CeMgGa in P$\bar{6}$2m, (10$\bar{1}$0) surface plane, outermost layer Ce, subsurface Ga by r²SCAN → tensile surface stress averaged over directions 0.8 N/m
CuSn$_{2}$As$_{3}$ in Cc, (010) surface plane, outermost layer As, subsurface CuSnAs by r2SCAN+rVV10 → tensile surface stress averaged over directions 0.2 N/m
Tb$_{3}$InS$_{6}$ in Pnnm, (100) surface plane, outermost layer S, subsurface a half layer of Tb, TbS and 2 S by r²SCAN (remark: 4f levels left out) → tensile surface stress averaged over directions 0.0 N/m
Ba$_{2}$MgAl$_{2}$As$_{4}$ in C2/m, (20$\bar{1}$) surface plane, outermost layer a half layer of Mg, subsurface As by r2SCAN+rVV10 → tensile surface stress averaged over directions 0.0 N/m
CuZn$_{2}$IrO$_{6}$ in P2$_{1}$/c, (001) surface plane, outermost layer Zn, subsurface O by r²SCAN → tensile surface stress averaged over directions -1.5 N/m
ScTi$_{3}$N$_{4}$ in Cmmm, (110) surface plane, outermost layer a half layer of ScTi, subsurface 2 N by r²SCAN → tensile surface stress averaged over directions 0.8 N/m
K$_{2}$MoO$_{4}$ in C2/m, (100) surface plane, outermost layer K, subsurface O, 2 O, K and MoO by r²SCAN → tensile surface stress averaged over directions 0.1 N/m
Ta$_{3}$S$_{2}$ in Aem2, (010) surface plane, outermost layer S, subsurface Ta by r²SCAN → tensile surface stress averaged over directions 1.6 N/m
KInTe$_{2}$ in I4/mcm, (100) surface plane, outermost layer Te, subsurface KIn by r2SCAN+rVV10 → tensile surface stress averaged over directions 0.2 N/m
Mg$_{2}$Pd$_{3}$Sn in P$\bar{3}$m1, (11$\bar{2}$0) surface plane, outermost layer Mg$_{2}$Pd$_{3}$Sn, subsurface Mg$_{2}$Pd$_{3}$Sn by r²SCAN → tensile surface stress averaged over directions 1.9 N/m
Bi4Ta2O11 in P-1, (001) surface, ending in half a plane of O over O by r²SCAN → tensile surface stress averaged over directions 0.4 N/m
Ca$_{6}$FeN$_{5}$ in P6$_{3}$/mcm, (11$\bar{2}$2) surface plane, outermost layer N (out of Ca$_{2}$N), subsurface N, a half layer of Fe, Ca, 2 Ca, 2 Ca (out of Ca$_{2}$N) and N by r²SCAN → tensile surface stress averaged over directions 0.4 N/m
Ba$_{3}$SiO$_{5}$ in I4/mcm, (112) surface plane, outermost layer a half layer of Ba, subsurface O by r²SCAN → tensile surface stress averaged over directions 0.0 N/m
CsReO4 in Pnma, (001) surface, ending in 2 O over Cs by r²SCAN → tensile surface stress averaged over directions 0.2 N/m
Ho2In in P63/mmc, (10-10) surface, ending in HoIn over 2 Ho by r²SCAN → tensile surface stress averaged over directions 1.3 N/m
LiCa$_{2}$InGe$_{2}$ in Pnma, (100) surface plane, outermost layer LiCa, subsurface CaIn by r²SCAN → tensile surface stress averaged over directions 0.7 N/m